Ti2SnBa3O9 (space group #123), P = 4 GPa; GGA-PBE (remark: doubtful); hole mass (harmonic mean over directions): 1.667 m_e
Al2BiLaO6 (space group #164), in the LaYAl2O6 lattice; GGA-PBEsol; hole mass (harmonic mean over directions): 1.924 m_e
sodium iodide (space group #225), -4.5% axial strain in the [111] direction; r2SCAN meta-GGA; hole mass (harmonic mean over directions): 0.782 m_e; energy relative to the unstrained cell: 4.616 meV/atom; uniaxial stress, positive in tension: -0.910 GPa
strontium titanate (space group #221), in the SrZrO3 lattice; DFT-LDA (remark: doubtful); hole mass (harmonic mean over directions): 1.242 m_e
aluminum nitride (space group #194); MS2; hole mass (harmonic mean over directions): 1.984 m_e
SnPbBr2I2 (space group #6), +0.8% biaxial strain parallel to (001); rev-vdW-DF2 (remark: doubtful); hole mass (harmonic mean over directions): 2.035 m_e
HfZr2TiO8 (space group P-42m), +1.5% biaxial strain in the (001) plane, other dimensions held; GGA-PBE (remark: doubtful); hole mass (harmonic mean over directions): 2.507 m_e
MgSe2O5 (space group C2/c); GGA-PBEsol; hole mass (harmonic mean over directions): 1.911 m_e; shear modulus (Hill average): 31.01 GPa; Young's modulus (Hill average): 76.40 GPa; Poisson's ratio (Hill average): 0.232; longitudinal speed of sound in a polycrystal: 4.648 km/s
Sb2Te3 (space group Pnma); BLYP+D3(BJ); hole mass (harmonic mean over directions): 0.744 m_e; vs observed: Sb2Te3 (trigonal, R-3m): hole mass = 0.34 m_e (density-of-states)
α-LiH2N, shear strain of +0.75% between the [001] and [110] directions; DFT-LDA (remark: doubtful); hole mass (harmonic mean over directions): 4.243 m_e
Ti2ZrPb3O9 (space group #35), shear strain of +2.25% between the [010] and [100] directions; PBE+U (remark: doubtful); hole mass (harmonic mean over directions): 0.603 m_e
Al3As2Sb (space group #119); DFT-LDA; hole mass (harmonic mean over directions): 0.215 m_e; shear modulus (Hill average): 38.45 GPa; Young's modulus (Hill average): 96.89 GPa; elastic constant C11: 126.6 GPa; elastic constant C12: 26.52 GPa
SnPbRb2IBr5 (space group #47); GGA-PBEsol; hole mass (harmonic mean over directions): 0.071 m_e
Zr3CaSr2O9 (space group #123), P = 4.5 GPa; DFT-LDA (remark: doubtful); hole mass (harmonic mean over directions): 1.211 m_e
InGaCdO4 (space group R3m); GGA-PBE (remark: doubtful); hole mass (harmonic mean over directions): 0.857 m_e
Ca2BiNbO6 (space group I4/m), on the lattice of Sr2BiNbO6; GGA-PBE; hole mass (harmonic mean over directions): 0.452 m_e